Simulation summary

We ran DFT (PBEsol) on monoclinic Co2Ni3 (C2/c) and found that its ΔE_f is 0.00 eV atom⁻¹.
We ran MACE-MPA-0 (machine-learned potential) on V4MnRu (P4/mmm) and found that its ΔE_f is -0.29 eV atom⁻¹.
We ran rVV10 on trigonal ordered Ta0.5Nb0.5ZrSe3Te (P3m1) and found that its ΔE_f is -0.90 eV atom⁻¹.
We ran revTPSS on tetragonal SnHf4BN4 (I4/m) and found that its ΔE_f is -1.16 eV atom⁻¹.
When SrPdMnGe2 (I-4m2) is calculated with DFT-LDA, the ΔE_f is -0.49 eV atom⁻¹.
When monoclinic SrP2 (P21/m) is calculated with DFT (r2SCAN), the ΔE_f is -0.85 eV atom⁻¹.
We ran MACE-MPA-0 (machine-learned potential) on cubic AlNiPtRu (F-43m) and found that its ΔE_f is -0.24 eV atom⁻¹.
We ran DFT (PBEsol) on tetragonal PdPtIrSi3 (P4mm) and found that its ΔE_f is -0.31 eV atom⁻¹.
When Bi4SeSTe4 (C2/m) (C2/m order with 100% unlike pairs) is calculated with r²SCAN+D3(BJ), the ΔE_f is -0.30 eV atom⁻¹.
When monoclinic CrSb3Se6S2 (C2/m) is calculated with rev-vdW-DF2, the ΔE_f is -0.28 eV atom⁻¹.
We ran LAK on tetragonal AlGaCo (P42/mmc) (remark: doubtful: it includes the strain energy of another functional's geometry) and found that its ΔE_f is -0.17 eV atom⁻¹.
We ran hybrid DFT (HSE06) on monoclinic MgSiSe3 (C2/c) (remark: doubtful: it includes the strain energy of another functional's geometry) and found that its ΔE_f is -0.79 eV atom⁻¹.
We ran DFT (r2SCAN) on orthorhombic Ag2SiSe3 (Cmc21) and found that its ΔE_f is -0.32 eV atom⁻¹.
When trigonal Li2MoF6 (lithium hexafluoromolybdate(IV)) (P312) is calculated with DFT (r2SCAN), the ΔE_f is -2.92 eV atom⁻¹.
We ran DFT (r2SCAN) on NiAgPd2In2 (P3m1) and found that its ΔE_f is -0.32 eV atom⁻¹.
When tetragonal Bi2Lu2Cs2S (I4/mmm) is calculated with DFT (r2SCAN), the ΔE_f is -1.19 eV atom⁻¹.
When orthorhombic CrNbW6Ta2 (Amm2) is calculated with MACE-MPA-0 (machine-learned potential), the ΔE_f is -0.02 eV atom⁻¹.
We ran SevenNet-l3i5 (machine-learned potential) on tetragonal CdCu2S4 (I41/a) (remark: doubtful: it relaxed to a cell whose proportions differ from the given one's by over 8%) and found that its ΔE_f is -0.12 eV atom⁻¹.
We ran DFT (r2SCAN) on triclinic Fe3As2O8 (P-1) and found that its ΔE_f is -1.36 eV atom⁻¹.
We ran MACE-MPA-0 (machine-learned potential) on rhombohedral Pd4BaO8 (R-3m) and found that its ΔE_f is -0.93 eV atom⁻¹.
We ran DFT (PBEsol) on tetragonal SnZn4Cu5 (P4/mmm) and found that its ΔE_f is -0.03 eV atom⁻¹.
When zincblende zinc polonide is calculated with r²SCAN+SOC, the ΔE_f is -0.21 eV atom⁻¹.
When monoclinic InSnBa2 (Cm) is calculated with PET-MAD-S 1.6 (machine-learned potential), the ΔE_f is -0.58 eV atom⁻¹.
We ran PET-OMat-S (machine-learned potential) on TiNbPtSi3 (Amm2) and found that its ΔE_f is -0.52 eV atom⁻¹.
We ran DFT (r2SCAN) on orthorhombic Sn2MgSb2 (Cmc21) (remark: doubtful: it includes the strain energy of another functional's geometry) and found that its ΔE_f is 0.00 eV atom⁻¹.
When C14H20MnN2O10 (P-1) is calculated with rVV10, the ΔE_f is -0.61 eV atom⁻¹.
When rhombohedral ScMg2SbO6 (R3) is calculated with LAK, the ΔE_f is -2.85 eV atom⁻¹.
When rhombohedral Cd6MgS3Se4 (R3m) is calculated with DFT (PBEsol), the ΔE_f is -0.61 eV atom⁻¹.
When tetragonal Ga4CuNi5 (P4/mmm) is calculated with DFT (PBEsol), the ΔE_f is -0.35 eV atom⁻¹.
We ran r²SCAN+rVV10 on rhombohedral Al4CoNi2 (R-3m) and found that its ΔE_f is -0.14 eV atom⁻¹.
We ran DFT (r2SCAN) on tetragonal Ni9Fe2Cr (P4/mmm) (remark: doubtful) and found that its ΔE_f is -0.08 eV atom⁻¹.
When SbN3 (R3) is calculated with RPA@r²SCAN, the ΔE_f is 1.26 eV atom⁻¹.